Computed values

formula	case	functional	remark	result
Hf(MeCp)2Me(OMe) adsorbed on hydroxylated monoclinic HfO2(-111), with 2.3 terminal OH and 2.3 bridging OH per nm²	intact molecule, surface coverage 0.76 nm^-2	r²SCAN+rVV10	-	minimum Hf-O distance between adsorbate Hf and surface O 2.62 Å; minimum O-Hf distance between adsorbate O and surface Hf 2.14 Å; largest adsorption-induced change in Hf-O bond length 0.277 Å; largest adsorption-induced change in Hf-C bond length 0.072 Å; largest adsorption-induced change in C-O bond length 0.032 Å
Hf(OtBu)4 adsorbed on bare Cu2O(111)	intact molecule, surface coverage 0.81 nm^-2	r²SCAN+rVV10	-	minimum Hf-O distance between adsorbate Hf and surface O 2.07 Å; minimum O-Cu distance between adsorbate O and surface Cu 1.90 Å; largest adsorption-induced change in Hf-O bond length 0.242 Å; largest adsorption-induced change in C-O bond length 0.056 Å
adsorption structure of HfF$_{4}$ on bare, non-hydroxylated m-WO$_{3}$(001)	intact molecule, surface coverage 0.92 nm^-2	r²SCAN+rVV10	partly dissociated, with a bond stretched by over 18%	minimum Hf-O distance between adsorbate Hf and surface O 2.18 Å; minimum F-W distance between adsorbate F and surface W 2.09 Å; largest adsorption-induced change in Hf-F bond length 0.348 Å
HfBr4 adsorbed on Mo(110), with half a layer of O in threefold hollows (2×1)	coverage 0.89 per nm², intact	rev-vdW-DF2	partly dissociated, with a bond stretched by over 18%	minimum Hf-O distance between adsorbate Hf and surface O 2.03 Å
Hf(OEt)4 adsorbed on W(110), with half a layer of O in threefold hollows (2×1)	intact molecule, surface coverage 0.59 nm^-2	rev-vdW-DF2	-	minimum Hf-O distance between adsorbate Hf and surface O 2.17 Å
HfCp(NMe2)3 adsorbed on bare amorphous InGaZnO4	intact molecule, surface coverage 0.86 nm^-2	r²SCAN+rVV10	one small patch, and a learned potential made the glass	minimum Hf-O distance between adsorbate Hf and surface O 2.09 Å; minimum N-Zn distance between adsorbate N and surface Zn 2.06 Å; minimum N-Ga distance between adsorbate N and surface Ga 1.99 Å; largest adsorption-induced change in Hf-N bond length 0.309 Å; largest adsorption-induced change in Hf-C bond length -0.048 Å; largest adsorption-induced change in C-N bond length 0.034 Å
HfF$_{4}$ on an initially clean (110) surface of RuO$_{2}$	intact molecule, surface coverage 0.85 nm^-2	r²SCAN+rVV10	the slab's magnetism is unchecked; the slab's magnetism is probably much exaggerated	minimum Hf-O distance between adsorbate Hf and surface O 2.23 Å; minimum F-Ru distance between adsorbate F and surface Ru 2.04 Å; largest adsorption-induced change in Hf-F bond length 0.246 Å
HfI$_{4}$ adsorbate on the (101) surface of α-cristobalite SiO$_{2}$ with a single silanol coverage of 4.9 per nm²	intact molecule, surface coverage 0.61 nm^-2	r²SCAN+rVV10	-	minimum Hf-O distance between adsorbate Hf and surface O 2.28 Å; O-H(surf)···I hydrogen bond length (shortest, H···I) 2.81 Å; largest adsorption-induced change in Hf-I bond length 0.123 Å
HfCl$_{4}$ adsorbed on Si(100)-(2×1) with one OH and one H per dimer, all OH on the same side of the row	intact molecule, surface coverage 0.85 nm^-2	r²SCAN+rVV10	-	minimum Hf-O distance between adsorbate Hf and surface O 2.37 Å; largest adsorption-induced change in Hf-Cl bond length 0.108 Å
HfF4 adsorbed on TiN(111), with a full layer of O in the places of the next N, and H on one O in three	coverage 1.08 per nm², intact	r²SCAN+rVV10	an idealized termination	minimum Hf-O distance between adsorbate Hf and surface O 2.22 Å; O-H(surf)···F hydrogen bond length (shortest, H···F) 1.60 Å; largest adsorption-induced change in Hf-F bond length 0.049 Å
Hf(OtBu)4 adsorbed on Ru(0001), with a quarter layer of O in hcp hollows (2×2)	coverage 0.57 per nm², intact	vdW-DF2	a bond of the surface opens	minimum Hf-O distance between adsorbate Hf and surface O 2.18 Å
Hf(NMe2)4 adsorbed on bare wurtzite ZnO(10-10)	coverage 0.54 per nm², intact	r²SCAN+rVV10	-	minimum Hf-O distance between adsorbate Hf and surface O 2.17 Å; minimum N-Zn distance between adsorbate N and surface Zn 2.02 Å; largest adsorption-induced change in Hf-N bond length 0.340 Å; largest adsorption-induced change in C-N bond length 0.037 Å; largest adsorption-induced change in C-H bond length -0.018 Å